Task: estimate the GGA-PBEsol result for Ca2PdSe (space group #166).
Answer: me* 0.09 mₑ

Q: What does r²SCAN+D3(BJ) give for HfSSe (space group #156) (pressure: 2 GPa) (remark: without LO-TO splitting)?
A: The top zone-centre optical mode is 332 cm⁻¹.